hexagonal BN, Al incorporated on the B sublattice (AlB), total magnetic moment 0 μB for q = 0 and 1 μB for q = -1 | DD-r2SCAN (remark: one charge is never the lowest (negative U)) | trap level Et − Ev (0/-1) 5.86 eV | trap depth Ec − Et (0/-1) 0.88 eV
α-quartz GeO2 (P3121), Pt on Ge's site | DD-RSH-CAM (remark: spin-orbit coupling matters here, and is left out; less sure for a partly filled d or f shell; the host's gap may be too wide) | trap level Et − Ev (+2/0) 3.37 eV | trap depth Ec − Et (+2/0) 5.00 eV | trap level Et − Ev (0/-1) 4.87 eV | trap depth Ec − Et (0/-1) 3.50 eV | trap level Et − Ev (-1/-2) 6.75 eV | trap depth Ec − Et (-1/-2) 1.63 eV